Computed values

Compound	System	Functional	Remark	Energy cost of removal at the easiest site found, with any ligands abstracted from the surface [eV]
4H-SiC(0001) with one H on each top Si atom, after adsorbing 6.1 HF per nm²	removal of one surface atom as SiHF2(g), simulation cell with a 0.98 nm² cross-section parallel to the surface	RPBE//r2SCAN+rVV10	not checked against measurements; a rebuilt layer, which a real surface needn't reach; an upper bound; on the hexagonally stacked one of this polytype's two terraces	2.33
Si(111)(2×2) + 3.9 F/nm², adsorbed on the bare adatom–rest-atom surface	removal of one surface atom as SiF(g), simulation cell with a 1.53 nm² cross-section parallel to the surface	HSE06//r2SCAN+rVV10	not checked against measurements; an upper bound	4.28